| crystal | space group | case | method | remark | result |
|---|---|---|---|---|---|
| Si(100)-(2×1) with coadsorbed NH₂ and H (one pair per dimer, all NH₂ along one edge of the dimer row) | - | band of the Mo-Cl stretch of Cl bonded to Mo (mixed with the wag of NH2 bonded to Si; motion of the slab's own bonds; 2 modes per cell) at the reacting site after the step N-H* + MoO2Cl2 → N-MoO2Cl* + HCl, A_cell = 1.2 nm² | r²SCAN+rVV10 | the product may have lower forms | lower end of the band's harmonic frequency range 417 1/cm; maximum harmonic wavenumber among the band's modes 434 1/cm; harmonic vibrational wavenumber for light polarised along the surface normal 430 1/cm; IR frequency in the harmonic approximation, with the E-field along the surface 424 1/cm |
| Ru | Fm-3m, No. 225 | constant hydrostatic P = 4 GPa, tension ∥ [100], other σij relaxed, σ and ε referenced to the state under P alone | PBEsol | not checked against measurements; in r2SCAN an instability sets in before the peak | theoretical tensile strength, taken at the first true-stress peak 54.2 GPa; nominal tensile strain at the stress maximum 22.5 % |
| SiH₃N(CH₃)₂ on silicon-terminated tetragonal MoSi₂(112) with a pre-existing C₆H₆ coverage of 1.8 per nm² | - | lateral cell area: 1.65 nm² | RPBE//rev-vdW-DF2 | the same calculation in rev-vdW-DF2 missed its lab check on clean surfaces; an adsorbed state may be short-lived; the clean surface's cell may differ in width | coverage-induced change in adsorption energy from the clean surface (positive if weaker) 0.83 eV |
| amorphous phase of HfSiO₄ | - | reaction Si-O + NH3 → Si-NH2 + H-O of one molecule with one Si-O bond, 1.59 Å Si–O bond, the one site taken for a low TS, attacked Si neighbours 4 O, leaving O neighbours 1 Si and 1 Hf, 117° to the bond, TS configuration | r²SCAN+rVV10 | a learned potential made the glass; other bonds change too; the attacked bond doesn't fully break | Bader charge on the attacked Si atom 3.22 e; Bader charge on the leaving O atom -1.45 e; net Bader charge on the reacting molecule's N -1.46 e; Bader charge of the transferred hydrogen 0.69 e |
| GaN(0001), with H on three in four of the top Ga atoms | - | recoil ejection of GaH from the surface, 1.05 nm² cell, 0 K, initial velocity along the outward normal given to the whole GaH unit, which is anchored by 3 Ga-N bonds and whose Ga sits 1.55 Å below the top atom | r2SCAN | - | mean length of its Ga-N bonds to the surface before the kick 1.97 Å; d(Ga-H) within the group, prior to the kick 1.55 Å; total Bader charge of the group before recoil 1.07 e; q_Bader of the kicked Ga (before the kick) 1.43 e; mean Bader charge on the bonded N neighbors before the kick -1.59 e |
| amorphous In-Zn oxide (In:Zn = 1:2) | - | O atom (neighbours Zn at 1.91 Å (which has 4 O), Zn at 1.98 Å (5 O), In at 2.06 Å (3 O); 1.89 Å from the defect) at an O vacancy with one H 4.2 Å away (charge -1; as H on metal; the missing O was bonded to 2 In and 2 Zn; the metals nearest to the vacant site are In at 1.6 Å, Zn at 2.0 Å, Zn at 2.5 Å, In at 3.1 Å and Zn at 3.3 Å) | r²SCAN ΔSCF | not checked against measurements; a learned potential made the glass; it may ionize in a larger cell; metals trap two of the electrons, and in HSE06 such forms are almost never as stable as charge +1; without the cell's charged background, about 0.2 eV higher per unit of positive charge | O 1s chemical shift in binding energy, referenced to the average of all O sites in the defect-free film -1.01 eV |
| zinc-blende InP | - | H–vacancy defect pair (Hᵢ–V_P), charge +2, C3v symmetry, local vibrational mode: the highest of 2, mainly a stretch of In-H | r2SCAN | - | fraction of the mode's kinetic energy localized on the defect's H atom 0.99; angle between ⟨111⟩ and the displacement of the defect H atom 0 degrees |
| 4H-SiC | - | Si–Mg defect pair (Si_C–Mg_Si), 4H polytype, charge +3, spin 1/2, on the quasi-cubic site of C and the quasi-cubic site of Si, about Cs symmetry, nucleus: Si with 4 C at 1.82 to 1.97 Å, 1 Mg at 2.39 Å and 3 Si at 2.45 to 2.49 Å, part of the defect, 4.29 Å from the atom with the most spin | r²SCAN on HSE06 geometries | - | atomic spin population (Voronoi partitioning) 0.000 electrons |